Calculated properties

Compound, Symmetry, Theory, Result
Ca2Ag2Ge, "C2/c, monoclinic", r²SCAN, Vzz(Ge) -3.44 ×10²¹ V/m²; asymmetry parameter of the electric field gradient at Ge 0.29; magnitude of the Ge quadrupole coupling constant 16.3 MHz; highest zero-field quadrupole resonance frequency of the Ge nuclei 2.70 MHz
Tl3LaSm2S6, "C2/m, monoclinic", r2SCAN+rVV10, Vzz(La) 5.48 ×10²¹ V/m²; asymmetry parameter of the electric field gradient at La 0.16; magnitude of the La quadrupole coupling constant 27.3 MHz; highest zero-field quadrupole resonance frequency of the La nuclei 5.83 MHz
Ti3Fe3N, "Fd-3m, cubic", r²SCAN, Vzz(Ti) -2.47 ×10²¹ V/m²; asymmetry parameter of the electric field gradient at Ti 0.50; magnitude of the Ti quadrupole coupling constant 14.7 MHz; highest zero-field quadrupole resonance frequency of the Ti nuclei 3.07 MHz; Vzz(N) -0.16 ×10²¹ V/m²; asymmetry parameter of the electric field gradient at N 0.00
Cs2MnO4, Pnma, r2SCAN+U, Vzz(Mn) 9.83 ×10²¹ V/m²; asymmetry parameter of the electric field gradient at Mn 0.01; magnitude of the Mn quadrupole coupling constant 78.4 MHz; highest zero-field quadrupole resonance frequency of the Mn nuclei 23.5 MHz